DFT results

hybrid DFT (HSE06) run on Al₆Fe₂HfOsTi₂ [Cm] (remark: doubtful: it includes the strain energy of another functional's geometry) finished: alloy formation enthalpy from the Imm2 parent compounds HfTi₂Os₃Al₆ and HfTi₂Fe₃Al₆ = -6.985 meV/atom
LAK run on Al₆FeHfOs₂Ti₂ [Imm2] (remark: doubtful: it includes the strain energy of another functional's geometry) finished: alloy formation enthalpy from the Imm2 parent compounds HfTi₂Os₃Al₆ and HfTi₂Fe₃Al₆ = -7.309 meV/atom